First-principles data

* cadmium fluoride, isolated sheet: PBEsol+D3 electron affinity χ 4.89 eV
* AsSb<sub>3</sub>Se<sub>3</sub>Te<sub>3</sub>, isolated sheet: rVV10 (remark: doubtful) electron affinity χ 4.82 eV